Calculated properties

## Cs₂PoBr₅Cl in #107
r2SCAN meta-GGA results
calculated density: 4.434 g/cm^3
mean nearest-neighbour (NN) spacing: 2.994 angstrom
a-axis length: 7.842 angstrom
lattice parameter c: 11.08 angstrom
average nearest-neighbor distance for bromine atoms: 2.773 angstrom
average nearest-neighbor distance for chlorine atoms: 2.623 angstrom